First-principles data

When TaTiWMo5 (P42/mmc) is calculated with EAM (force field), the shear modulus (Hill average) is 107.5 GPa, the Young's modulus (Hill average) is 281.4 GPa, the elastic constant C11 is 382.9 GPa, the elastic constant C12 is 176.0 GPa, the elastic constant C13 is 176.8 GPa and the elastic constant C33 is 378.6 GPa.
When ScHfIr2 (Immm) is calculated with MACE-MPA-0 (machine-learned potential) (remark: doubtful: it relaxed to a cell whose proportions differ from the given one's by over 8%), the shear modulus (Hill average) is 30.14 GPa, the Young's modulus (Hill average) is 85.42 GPa, the elastic constant C11 is 178.8 GPa, the elastic constant C12 is 167.6 GPa, the elastic constant C44 is 75.89 GPa and the Poisson's ratio (Hill average) is 0.417.
We ran HSE06 on orthorhombic ordered ZnSe₀.₁₂₅Te₀.₈₇₅ (#25) and found that its shear modulus (Hill average) is 24.74 GPa, its Young's modulus (Hill average) is 63.51 GPa, its Poisson's ratio (Hill average) is 0.284, its longitudinal speed of sound in a polycrystal is 3.862 km/s, its transverse speed of sound in a polycrystal is 2.122 km/s and its elastic Debye temperature is 231.2 K.
We ran r2SCAN on tetragonal tungstic oxide (#129) and found that its shear modulus (Hill average) is 99.91 GPa, its Young's modulus (Hill average) is 252.2 GPa, its elastic constant C11 is 361.6 GPa, its elastic constant C12 is 207.6 GPa, its elastic constant C13 is 94.43 GPa and its elastic constant C44 is 62.09 GPa.
When tetragonal Mg₅Ga₄Al₄ (#87) is calculated with SevenNet-l3i5 (machine-learned potential), the shear modulus (Hill average) is 11.39 GPa, the Young's modulus (Hill average) is 31.74 GPa, the elastic constant C11 is 69.16 GPa, the elastic constant C12 is 37.54 GPa, the elastic constant C13 is 42.67 GPa and the elastic constant C33 is 64.78 GPa.
When Li3AcP2 (P-3m1) is calculated with HISS, the shear modulus (Hill average) is 44.52 GPa, the Young's modulus (Hill average) is 106.5 GPa, the elastic constant C11 is 122.6 GPa, the elastic constant C12 is 23.74 GPa, the elastic constant C13 is 23.06 GPa and the elastic constant C33 is 140.6 GPa.
We ran PBEsol on rhombohedral Cs₃AlGa₂Bi₃H₃ (#146) and found that its shear modulus (Hill average) is 13.30 GPa, its Young's modulus (Hill average) is 33.56 GPa, its highest zone-centre vibration of the computed cell is 1570 cm⁻¹, its energy of mixing from CsGaBiH and CsAlBiH in the P3m1 structure is 1.935 meV/atom, its Poisson's ratio (Hill average) is 0.262 and its longitudinal speed of sound in a polycrystal is 2.692 km/s.
When NaAlSe2 (I-42d) is calculated with PET-OMat-S (machine-learned potential), the shear modulus (Hill average) is 10.34 GPa, the Young's modulus (Hill average) is 27.71 GPa, the elastic constant C11 is 58.71 GPa, the elastic constant C12 is 21.48 GPa, the elastic constant C13 is 25.92 GPa and the elastic constant C33 is 25.71 GPa.
When orthorhombic TiRu₃Al₂ (#65) is calculated with PET-MAD-S 1.6 (machine-learned potential), the shear modulus (Hill average) is 97.60 GPa, the Young's modulus (Hill average) is 250.6 GPa, the Poisson's ratio (Hill average) is 0.284, the longitudinal speed of sound in a polycrystal is 6.278 km/s, the transverse speed of sound in a polycrystal is 3.449 km/s and the elastic Debye temperature is 478.8 K.
When tetragonal Y₃Lu₃Ru₄Ni₂ (#139) is calculated with PET-OMat-S (machine-learned potential), the shear modulus (Hill average) is 44.88 GPa, the Young's modulus (Hill average) is 117.9 GPa, the highest zone-centre vibration of the computed cell is 192.5 cm⁻¹, the energy of mixing from Y3Ru2Ni and Lu3Ru2Ni in the P4/mmm structure is 4.864 meV/atom, the Poisson's ratio (Hill average) is 0.314 and the longitudinal speed of sound in a polycrystal is 4.146 km/s.
When rhombohedral Mg₂ZrTiO₆ (#146) is calculated with rigid-ion Morse (force field), the shear modulus (Hill average) is 98.81 GPa, the Young's modulus (Hill average) is 253.3 GPa, the highest zone-centre vibration of the computed cell is 846.7 cm⁻¹, the Poisson's ratio (Hill average) is 0.282, the longitudinal speed of sound in a polycrystal is 8.713 km/s and the transverse speed of sound in a polycrystal is 4.803 km/s.
When triclinic Ba₈ZnHg₃As₂P₆ (#1) is calculated with SevenNet-0 (machine-learned potential) (remark: doubtful: it relaxed to a cell whose proportions differ from the given one's by over 8%), the shear modulus (Hill average) is 14.19 GPa, the Young's modulus (Hill average) is 37.18 GPa, the highest zone-centre vibration of the computed cell is 252.0 cm⁻¹, the energy of mixing from Ba4Hg2AsP3 and Ba4Zn2AsP3 in the P1 structure is 0.119 meV/atom, the Poisson's ratio (Hill average) is 0.310 and the longitudinal speed of sound in a polycrystal is 3.100 km/s.
When trigonal Ba₆As₄BiSb (#157) is calculated with PET-OMAD-S (machine-learned potential), the shear modulus (Hill average) is 14.03 GPa, the Young's modulus (Hill average) is 36.51 GPa, the highest zone-centre vibration of the computed cell is 190.8 cm⁻¹, the energy of mixing from Ba3As2Bi and Ba3As2Sb in the P-62m structure is 0.937 meV/atom, the Poisson's ratio (Hill average) is 0.301 and the longitudinal speed of sound in a polycrystal is 3.034 km/s.
When Ga3Al2N2P3 (Cm) is calculated with PET-OMAD-S (machine-learned potential), the shear modulus (Hill average) is 57.32 GPa, the Young's modulus (Hill average) is 146.0 GPa, the Poisson's ratio (Hill average) is 0.274, the Vickers hardness (empirical estimate) is 8.656 GPa, the longitudinal speed of sound in a polycrystal is 6.776 km/s and the transverse speed of sound in a polycrystal is 3.783 km/s.
When LaPdGa (P-6m2) is calculated with MACE-MPA-0 (machine-learned potential), the shear modulus (Hill average) is 14.55 GPa, the Young's modulus (Hill average) is 40.66 GPa, the elastic constant C11 is 96.13 GPa, the elastic constant C12 is 81.30 GPa, the elastic constant C13 is 50.67 GPa and the elastic constant C33 is 68.61 GPa.
When monoclinic CaLaPtSi (#6) is calculated with PET-OMAD-S (machine-learned potential), the shear modulus (Hill average) is 22.51 GPa, the Young's modulus (Hill average) is 60.70 GPa, the highest zone-centre vibration of the computed cell is 316.3 cm⁻¹, the energy of mixing from Ca2PtSi and La2PtSi in the P21/m structure is -10.39 meV/atom, the Poisson's ratio (Hill average) is 0.348 and the longitudinal speed of sound in a polycrystal is 3.748 km/s.